La2Y3 in R-3m, (11-20) surface, 3.6 Å film | DFT-HSE06 (remark: doubtful: the cells may differ in a second way, such as a distortion that only some of them made, so their differences needn't come from the stated change) | density of states within about 0.2 eV of the Fermi level 2.282 states/eV per atom
trigonal Rh7Ni2 in P-31m, trigonal | DFT-PBEsol | density of states within about 0.2 eV of the Fermi level 1.664 states/eV per atom | spin polarisation near the Fermi level 1.13 % | largest spin moment on one atom 0.200 μB
monoclinic ordered Sc2S0.5Te2.5 in C2/m, monoclinic, (100) facet, film thickness 8.4 Å | DFT (LDA) | density of states within about 0.2 eV of the Fermi level 0.258 states/eV per atom
orthorhombic Rh5In6 in Immm, orthorhombic, (001) facet, film thickness 13.6 Å | HSEsol | density of states within about 0.2 eV of the Fermi level 0.323 states/eV per atom
WZnAl2 in I-4m2, (100) surface, 9.2 Å film | r²SCAN+D3(BJ) | density of states within about 0.2 eV of the Fermi level 0.400 states/eV per atom
ScVSb, (001) thin film, approximately 13 Å thick, indexed in the unit cell of the ordered structure | N12 | density of states within about 0.2 eV of the Fermi level 0.875 states/eV per atom
tetragonal Fe4RhPd4 in I4/mmm, tetragonal, (100) facet, film thickness 7.9 Å | DFT-HSE06 | density of states within about 0.2 eV of the Fermi level 0.318 states/eV per atom | spin polarisation near the Fermi level -19.64 % | largest spin moment on one atom 3.574 μB
tetragonal V6Ga2C in I4/mmm, tetragonal, (101) facet, film thickness 8.8 Å | r²SCAN+SOC | density of states within about 0.2 eV of the Fermi level 0.754 states/eV per atom
trigonal Au5CuSn6 in P-31m, trigonal, (10-10) facet, film thickness 19.3 Å | optPBE-vdW (remark: doubtful) | density of states within about 0.2 eV of the Fermi level 0.417 states/eV per atom
tetragonal MoNi2Si2 in P4/mbm, tetragonal, (100) facet, film thickness 10.1 Å | DFT (LDA) | density of states within about 0.2 eV of the Fermi level 0.636 states/eV per atom
trigonal Mg6Rh2Pd in P-3m1, trigonal | DFT (LDA) | density of states within about 0.2 eV of the Fermi level 0.295 states/eV per atom
orthorhombic Pd2PtGe2 in Cmc2_1, orthorhombic | rev-vdW-DF2 | density of states within about 0.2 eV of the Fermi level 0.354 states/eV per atom